Calculated properties

- Zr3TaCr8 (R3m, No. 160): r²SCAN nearest-neighbour Cr–Cr distance 2.46 Å, shortest Zr–Cr bond length 2.89 Å, shortest Ta–Cr bond length 2.90 Å
- rock-salt InAs (Fm-3m): r²SCAN incompressibility 72 GPa; vs measured: bulk modulus = 40.6 GPa (rock-salt, high-pressure phase, extrapolated to zero pressure, EDXD)
- La2AgGaS5 (Cmc2_1, No. 36): r²SCAN ratio of bulk to shear moduli (K/G) 2.23, longitudinal sound velocity vL 4.55 km s⁻¹, transverse acoustic velocity 2.41 km s⁻¹, Debye-averaged speed of sound 2.69 km s⁻¹, Debye temperature 285 K, minimum lattice contribution to the thermal conductivity 0.66 W/(m K)
- La2PtSi3 (P6/mmm, No. 191): r²SCAN CIELAB lightness L* 75, CIE 1976 a* coordinate 0.00, CIE 1976 b* coordinate 2, chroma in the CIE L*a*b* colour space 2
- KUSe3S (P2_1/m, No. 11): r2SCAN+rVV10 shortest Se–S bond length 2.23 Å, shortest U–Se bond length 2.61 Å, shortest K–Se bond length 3.27 Å
- MgTi4Se8 (R-3m, No. 166): r²SCAN Ti 3d PDOS per atom integrated over occupied states 2.7, centroid of the occupied Ti 3d PDOS (EF = 0) -3.01 eV, Se 4p PDOS per atom integrated over occupied states 4.7, centroid of the occupied Se 4p PDOS (EF = 0) -3.45 eV
- BeHI (Cmc21): r2SCAN+rVV10 heat of formation -0.39 eV per atom
- AuPS2 (Pm, No. 6): r2SCAN+rVV10 mh* along b 0.34 m0, effective mass of holes in the a direction 2.2 m0